rocksalt TaC (space group Fm-3m, No. 225) was studied in DFT-PBE, where its bulk modulus equals 328 GPa. Experiment gives it a bulk modulus of 330 GPa (298 K, isothermal).
Within SevenNet-0 (machine-learned potential), triclinic Na3Y3Se2S4 (space group P-1, No. 2) is found to have a bulk modulus of 42 GPa.
Within PET-OMat-S (machine-learned potential), In3Al2GaP3As3 (space group P31m) is found to have a bulk modulus of 60 GPa.
Within PBEsol+D3(BJ), cubic S (space group Pm-3m, No. 221) is found to have a bulk modulus of 102 GPa. As measured, S (orthorhombic, Fddd) has a bulk modulus of 7.7 GPa.
Within PET-OMat-S (machine-learned potential), tetragonal MnFeNi2 (space group I-4m2, No. 119) (remark: not the ground state) is found to have a bulk modulus of 52 GPa.
monoclinic HfGeO4 (space group Pc, No. 7) was studied in DFT-PBE, where its bulk modulus equals 199 GPa. Experimentally, HfGeO4 (I41/a) has a bulk modulus of 242 GPa.
Within PET-OMAD-S (machine-learned potential), hexagonal Ru7Rh3 (space group P-6m2, No. 187) is found to have a bulk modulus of 317 GPa.
MgZnCd4O6 (space group Cm) was studied in SevenNet-0 (machine-learned potential), where its bulk modulus equals 102 GPa.
Within MACE-MPA-0 (machine-learned potential), monoclinic GaAl5P4Sb2 (space group Cm, No. 8) is found to have a bulk modulus of 75 GPa.
Within DFT-PBE, TaCo2Ag (space group P4/mmm) is found to have a bulk modulus of 205 GPa.
zincblende InAs (space group F-43m, No. 216) was studied in PBE+D3, where its bulk modulus equals 50 GPa. Measurements on it find a bulk modulus of 58 GPa (cubic).
rhombohedral Co3NiPd4 (space group R-3m, No. 166) was studied in EAM (force field), where its bulk modulus equals 182 GPa.
monoclinic SnCSi10 (space group Cm, No. 8) was studied in PET-MAD-S 1.6 (machine-learned potential), where its bulk modulus equals 91 GPa.
rhombohedral Na3LiBrCl3 (space group R3m, No. 160) was studied in DFT-PBE, where its bulk modulus equals 18 GPa.
Within SevenNet-l3i5 (machine-learned potential), tetragonal ScTaRuFe (space group P4mm, No. 99) is found to have a bulk modulus of 137 GPa.
Within DFT-PBEsol, hexagonal CoAg (space group P63/mmc, No. 194) is found to have a bulk modulus of 157 GPa.
Within DFT-PBEsol, orthorhombic Si9C (space group Imm2, No. 44) is found to have a bulk modulus of 104 GPa.
Within DFT-PBEsol, ZrSnGe2O8 (space group P-1) is found to have a bulk modulus of 235 GPa.
Sn3ZnO4 (space group Pmm2) was studied in MACE-MPA-0+D3(BJ) (machine-learned potential), where its bulk modulus equals 42 GPa.
rocksalt PbTe was studied in DFT-PBEsol, where its bulk modulus equals 46 GPa. Measurements on PbTe (Fm-3m) find a bulk modulus of 41.1 GPa (303 K).
cubic Sn5Si3 (space group P-43m, No. 215) was studied in PET-OMat-S (machine-learned potential), where its bulk modulus equals 46 GPa.
Within rev-vdW-DF2, orthorhombic Sn2AsBr (space group Pmn21, No. 31) is found to have a bulk modulus of 22 GPa.
orthorhombic Ti5NiBSi2 (space group Amm2, No. 38) was studied in MACE-MPA-0 (machine-learned potential), where its bulk modulus equals 150 GPa.
cubic CdS (space group F-43m, No. 216) was studied in Stillinger-Weber (force field), where its bulk modulus equals 61 GPa. In the lab, CdS (P63mc) shows a bulk modulus of 61.5 GPa.